La2Cr2O3S2 (I4/mmm)
functional: PBEsol+U
remark: not the ground state
highest spin moment of any atom: 3.767 μB

Al$_{3}$PAs$_{2}$ (P3m1)
functional: mTASK
electron band mass: 0.31 m₀

Ta$_{3}$Nb$_{4}$ (I4/mmm), +1.5% biaxial strain parallel to (110)
functional: PET-OMat-S (machine-learned potential)
lowest optical-branch frequency at the BZ center (negative for an imaginary mode): 28.59 1/cm

Hf$_{2}$CrN (P6$_{3}$/mmc)
functional: MACE-MPA-0 (machine-learned potential)
remark: not the ground state
lowest optical-branch frequency at the BZ center (negative for an imaginary mode): 30.93 1/cm

CsYS2 (R-3m)
functional: r2SCAN+rVV10
calculated bandgap: 2.46 eV

SrMoF$_{6}$ (P312)
functional: PET-OMat-S (machine-learned potential)
volume per atom: 17.9 Å³/atom

Sr$_{2}$AuAs (R$\bar{3}$m)
functional: PET-OMat-S (machine-learned potential)
lowest optical-branch frequency at the BZ center (negative for an imaginary mode): 54.47 1/cm

Ba$_{2}$In$_{3}$Ge (R$\bar{3}$m)
functional: PBEsol
lowest optical-branch frequency at the BZ center (negative for an imaginary mode): 48.65 1/cm

LiIn$_{2}$AsTe$_{2}$ (I$\bar{4}$m2)
functional: r2SCAN+D4
remark: without LO-TO splitting
maximum zone-center phonon frequency (no LO-TO splitting): 333 1/cm

W$_{5}$Mo$_{4}$ (I4/mmm), pressurized to 10 GPa
functional: HSE06
average DOS within approximately ±0.2 eV of the Fermi level: 0.365 states/eV per atom

YZn$_{2}$Ga$_{2}$ (I4/mmm)
functional: LDA (VWN)
average DOS within approximately ±0.2 eV of the Fermi level: 0.263 states/eV per atom

scheelite-type YVO$_{4}$
functional: SG4
lowest optical-branch frequency at the BZ center (negative for an imaginary mode): 147.5 1/cm

V$_{4}$GaC$_{2}$P (P$\bar{6}$m2)
functional: PBEsol
volume per atom: 11.2 Å³/atom

MgPt$_{2}$Ni (C2/m)
functional: PBEsol+SOC
magnetization M: 0.11 μ_B/atom

HfPd$_{2}$Ag (P4/mmm)
functional: PBEsol
enthalpy of formation: -0.45 eV per atom

Co3AlNi2 (P3m1)
functional: r2SCAN+rVV10
volume per atom: 11.0 Å³/atom

Ru3TiAl2 (P-3m1)
functional: AM05
enthalpy of formation: -0.70 eV per atom

Mg$_{2}$Zn$_{4}$Se$_{5}$Te (P3m1)
functional: PBEsol
volume per atom: 24.6 Å³/atom

ordered Zn$_{0.25}$Mg$_{0.75}$S$_{0.75}$Se$_{0.25}$ (R3m), +0.5% biaxial strain parallel to (11$\bar{2}$0)
functional: HSE06
calculated direct band gap: 3.265 eV

GdZnAsO (R$\bar{3}$m)
functional: SevenNet-0 (machine-learned potential)
enthalpy of formation: -1.83 eV per atom

MgZr$_{2}$Rh (P4mm), uniaxial strain ∥ [110]: +0.5%
functional: HSE06
remark: without LO-TO splitting
maximum zone-center phonon frequency (no LO-TO splitting): 285 1/cm

ordered Cs$_{0.2}$Rb$_{0.8}$F (C2/m)
functional: r2SCAN
electron band mass: 0.46 m₀

In2AlGaTe4 (P1)
functional: HSE06
enthalpy of formation: -0.41 eV per atom

PbHgSeTe (P3m1), keeping the CdHgSeTe lattice
functional: r2SCAN
remark: doubtful: a control may not isolate what it is meant to, or may not be quite as described
lowest optical-branch frequency at the BZ center (negative for an imaginary mode): -25.71 1/cm

TaNi5 (F-43m)
functional: HSE06
calculated bandgap: 0.00 eV

ordered In$_{0.75}$Ga$_{0.25}$Te$_{0.25}$Se$_{0.25}$S$_{0.5}$ (Cm)
functional: SCAN
remark: doubtful: it includes the strain energy of another functional's geometry
mixing energy relative to Ga$_{4}$TeSeS$_{2}$ and In$_{4}$TeSeS$_{2}$ in the Cm structure: 0.193 meV/atom

Sn$_{7}$S$_{2}$Se$_{2}$Te$_{3}$ (C2/m)
functional: r2SCAN0
remark: doubtful: the k-mesh, or the interpolation on it, may be too coarse
calculated bandgap: 0.58 eV

TaRhCo$_{4}$ (F$\bar{4}$3m)
functional: r2SCAN
remark: doubtful
K$_{0}$: 233 GPa

Ti2VB2 (P4/mbm)
functional: PBEsol
volume per atom: 10.8 Å³/atom

ordered Ti$_{0.5}$Zr$_{1.5}$Ga (Fmm2), keeping the HfZr$_{3}$Ga$_{2}$ lattice
functional: HSE12
average DOS within approximately ±0.2 eV of the Fermi level: 0.795 states/eV per atom

ordered BaSn$_{0.25}$Ge$_{0.75}$O$_{3}$ (P1)
functional: r2SCAN
mean electronic dielectric constant ε$_{∞}$: 3.169
isotropically averaged refractive index n(λ → ∞): 1.780

Ti$_{4}$O (Pm$\bar{3}$m)
functional: r2SCAN+rVV10
volume per atom: 14.2 Å³/atom